gaseous Al(OH)3, name: trihydroxoaluminium by binary-encounter-Bethe (BEB) theory on Hartree-Fock orbitals with an ωB97M-V threshold (remark: not checked against measurements) → σ_ion (total, electron impact, 100 eV) 7.71 Å², σ_ion (total, electron impact, 200 eV) 6.56 Å², σ_ion (total, electron impact, 500 eV) 4.06 Å², σ_ion (total, electron impact, 1000 eV) 2.51 Å²
gaseous SnCl2I2, name: dichlorodiiodotin by binary-encounter-Bethe (BEB) theory on Hartree-Fock orbitals with an ωB97M-V threshold (remark: not checked against measurements) → σ_ion (total, electron impact, 100 eV) 17.4 Å², σ_ion (total, electron impact, 200 eV) 12.9 Å², σ_ion (total, electron impact, 500 eV) 7.17 Å², σ_ion (total, electron impact, 1000 eV) 4.25 Å²